First-principles data

With PET-OMat-S (machine-learned potential), we obtain for W2HfTiSi2Ge6 (C2, #5) a G_VRH of 93.63 GPa, a Young's modulus (Voigt–Reuss–Hill average) of 231.8 GPa, a max. Γ phonon freq. (computed cell) of 338.9 cm-1, a mixing enthalpy with respect to C2 WTiSiGe3 and C2 WHfSiGe3 of -0.356 meV/atom, a Poisson's ratio (Voigt–Reuss–Hill average) of 0.238 and a longitudinal wave velocity of the polycrystalline aggregate of 5.332 km/s.